First-principles data

When a bilayer of GaSe-type GaInS2 (S-Ga-In-S from the bottom) on SnS2 in AbC CbbC stacking (sites labeled bottom to top, uppercase for anions and lowercase for cations, strained to the same lattice parameter) is calculated with r2SCAN+rVV10 (remark: not checked against measurements), the energy relative to AbC AccA stacking is 73.14 meV per unit cell, the interlayer distance between facing atomic planes is 3.788 angstrom and the electrostatic potential offset between vacuum plateaus (top minus bottom) is -414.2 mV.